Computed values

According to r2SCAN+rVV10, Pb2Te3 (C2/c) has a density of 7.74 g/cm^3, a ΔE vs. competing phases of 78 meV per atom and a cohesive energy (E_coh) of 3.03 eV/atom.
According to DFT (r2SCAN), the rubidium potassium lead germanide RbK3PbGe3 (P-43n) has a density of 3.64 g/cm^3, a ΔE vs. competing phases of 11 meV per atom and a cohesive energy (E_coh) of 2.52 eV/atom.
According to r2SCAN+U, the sodium magnesium chromium oxide Na2MgCrO4 (Pc) has a density of 2.88 g/cm^3 and a ΔE vs. competing phases of 82 meV per atom.
According to r2SCAN+U, CaFeSb4O12 (P-1) has a density of 5.66 g/cm^3 and a ΔE vs. competing phases of 46 meV per atom.
At the DFT (r2SCAN) level, PtPHS (Pc) shows a density of 6.26 g/cm^3, a ΔE vs. competing phases of 19 meV per atom and a cohesive energy (E_coh) of 4.07 eV/atom.
At the DFT (r2SCAN) level, Tl2AgBrCl2 (I4/mmm) shows a density of 6.15 g/cm^3.
According to r2SCAN+rVV10, WMoSeS3 (P3m1) has a density of 6.73 g/cm^3, a ΔE vs. competing phases of 26 meV per atom and a cohesive energy (E_coh) of 5.26 eV/atom.
At the r2SCAN+U level, NiCoO3 (P-1) shows a density of 6.02 g/cm^3 and a ΔE vs. competing phases of 65 meV per atom.
At the DFT (r2SCAN) level, the lanthanum platinum selenide LaPt3Se4 (Pm-3n) shows a density of 9.85 g/cm^3, a ΔE vs. competing phases of 84 meV per atom, a cohesive energy (E_coh) of 4.80 eV/atom and a DOS at the Fermi level of 0.40 per eV per atom.
At the DFT (r2SCAN) level, CuGe3Si (P-3m1) shows a density of 5.21 g/cm^3, a ΔE vs. competing phases of 33 meV per atom, a cohesive energy (E_coh) of 4.02 eV/atom and a DOS at the Fermi level of 0.08 per eV per atom.
At the r2SCAN+rVV10 level, the silver rhodium selenide AgRh3Se8 (R-3) shows a density of 7.55 g/cm^3, a ΔE vs. competing phases of 42 meV per atom, a cohesive energy (E_coh) of 3.92 eV/atom and a DOS at the Fermi level of 0.51 per eV per atom.
According to DFT (r2SCAN), the vanadium molybdenum hydride V2Mo3H (I-4m2) has a density of 8.52 g/cm^3, a ΔE vs. competing phases of 47 meV per atom and a DOS at the Fermi level of 0.45 per eV per atom.
According to DFT (PBEsol), the hafnium beryllium boride Hf2BeB (Amm2) has a density of 11.33 g/cm^3, a ΔE vs. competing phases of 60 meV per atom and a DOS at the Fermi level of 0.84 per eV per atom.
At the DFT (r2SCAN) level, Sr7LaTa4Nb2V2O24 (C2) shows a density of 6.91 g/cm^3, a ΔE vs. competing phases of 42 meV per atom, a cohesive energy (E_coh) of 6.64 eV/atom and a DOS at the Fermi level of 0.09 per eV per atom.
According to rev-vdW-DF2, Rb6PtGe2O2S6 (P-1) has a density of 3.99 g/cm^3 and a ΔE vs. competing phases of 27 meV per atom.
At the DFT (r2SCAN) level, the scandium zinc boride Sc7Zn3B12 (Pmmm) shows a density of 4.32 g/cm^3, a cohesive energy (E_coh) of 5.61 eV/atom and a DOS at the Fermi level of 0.345 per eV per atom.